Simulation summary

PtTl2F6 in P-3m1, +3% uniaxial strain along [1-100], other dimensions held
functional: r²SCAN
reflectance R at λ = 589 nm: 11.64 %
real refractive index (589 nm): 2.036
imaginary refractive index (589 nm): 0.000
real refractive index (193 nm): 2.388
imaginary refractive index (193 nm): 0.850